a rhombohedral double perovskite TaBiBa2O6(11-20) slab was studied in r²SCAN, where its ionization potential equals 5.63 eV.
Pt9Rh3Hf4 in Pm-3m was studied in r²SCAN, where its formation enthalpy equals -1.08 eV per atom.